Task: estimate the r2SCAN+rVV10 result for ThIr$_2$CdBi$_2$ (P$\bar{4}$m2, no. 115).
Answer: formation energy per atom -0.32 eV per atom

Q: What does HSE06+D3 give for Ag$_2$CdGeTe$_4$ (I$\bar{4}$, no. 82)?
A: The formation energy per atom is -0.16 eV per atom.

Q: What does r²SCAN give for Nb$_5$MoB$_{12}$ (P6/mmm, no. 191)?
A: The formation energy per atom is -0.67 eV per atom.

Q: What does r²SCAN give for Be$_{10}$O$_7$N$_2$ (P3m1, no. 156)?
A: The formation energy per atom is -2.47 eV per atom.

Task: estimate the r²SCAN result for TaAsP (C2/m, no. 12).
Answer: formation energy per atom -0.63 eV per atom

Task: estimate the r2SCAN+U+rVV10 result for Cu(BF$_4$)F (Pnma, no. 62).
Answer: formation energy per atom -2.55 eV per atom

Q: What does r²SCAN give for lanthanum(III) selenite (Pnma, no. 62)?
A: The formation energy per atom is -2.04 eV per atom.
As measured, it has a formation enthalpy of -2852.2 kJ/mol (298.15 K, solution calorimetry).

Q: What does r²SCAN give for CaNi2O4 (P21/m)?
A: The formation energy per atom is -1.72 eV per atom.

Task: estimate the r²SCAN result for FePd$_4$ (I4/m, no. 87).
Answer: formation energy per atom -0.12 eV per atom

Task: estimate the r²SCAN result for SrLa3Te4 (Pm-3m).
Answer: formation energy per atom -1.86 eV per atom

Q: What does r²SCAN give for Ta$_7$WGe$_8$As$_8$ (P4mm, no. 99)?
A: The formation energy per atom is -0.32 eV per atom.

Q: What does HSE06 give for Li10Au3Zn4GaAl2As10 (C222)?
A: The formation energy per atom is -0.56 eV per atom.